Task: estimate the HSE06@PBE result for MgZnO2 [R-3m] (+2% uniaxial strain along [1-100]).
Answer: calculated band gap 4.34 eV
Experimentally, Mg0.5Zn0.5O (alloy) has a band gap of 4.5 eV (film, metastable solid solution).

Task: estimate the GGA-PBE result for an isolated sheet of TaNbSe2S2I4 (+3% uniaxial strain in its plane, at right angles to a shortest lattice vector, other dimensions held) (remark: doubtful).
Answer: mean electron mass 1.11 electron masses

Task: estimate the HSE06@PBE result for a sheet of SnBiSbTe4 (-1% biaxial strain in its plane).
Answer: ionization potential 4.78 eV

Task: estimate the PET-OMAD-S (machine-learned potential) result for TaNbGe2Si2 [#8].
Answer: lowest optical phonon at the zone centre (negative if imaginary) 138.5 cm⁻¹